Simulation summary

formula, space group, functional, result
orthorhombic In3Ti3Zr2, Immm, r²SCAN, log moment slope with log volume 1.41; hydrostatic bulk modulus 97.1 GPa
triclinic PtPbKBr6, P1, r2SCAN+rVV10, energy of formation -0.91 eV per atom
cubic MnMoWTa, F-43m, r²SCAN, reflectance (450 nm) 61 %; reflectance (550 nm) 60 %; reflectance (633 nm) 65 %; reflectance (650 nm) 65 %
monoclinic In4Zn2Sc3, C2/m, r²SCAN, bulk modulus 76 GPa
tetragonal NiBaS2, P4/nmm, r²SCAN, absorption of a small sphere in water (400 to 700 nm) 12 μm²/μm³; absorption of a small sphere in water (700 to 1350 nm) 7.2 μm²/μm³
YFe3, R-3m, r²SCAN, nearest neighbours (Fe–Fe) 2.45 Å; nearest neighbours (Y–Fe) 3.00 Å
rhombohedral BeNa2GeCl6, R3, r2SCAN+rVV10, mean Bader basin volume (Na) 9.4 Å³; mean Bader basin volume (Be) 2.1 Å³; mean Bader basin volume (Ge) 19.0 Å³; mean Bader basin volume (Cl) 33.8 Å³
triclinic Sn2AcRbBr8, P-1, r2SCAN+rVV10, volume 38.0 Å³ per atom
hexagonal FeCr4Ti9, P63/mmc, r²SCAN, volume 15.8 Å³ per atom
monoclinic In5Ru2Hf4, P2/m, r²SCAN, unscreened plasma energy of free electrons 3.31 eV; least unscreened plasma energy over polarisations 2.59 eV; lowest plasmon 13.61 eV; plasmonic quality −ε1/ε2 at 633 nm 0.00; sunlight absorbed by an opaque piece 42 %; daylight through a 10 nm film 22 %
Na3SiS3, P21/c, r²SCAN, mean Bader basin volume (Na) 9.9 Å³; mean Bader basin volume (Si) 8.7 Å³; mean Bader basin volume (S) 37.7 Å³
tetragonal AlFeSi, I4mm, r²SCAN, states at the Fermi level per eV per atom of its element (Fe 3d) 0.27; states at the Fermi level per eV per atom of its element (Al 3p) 0.075; states at the Fermi level per eV per atom of its element (Si 3p) 0.073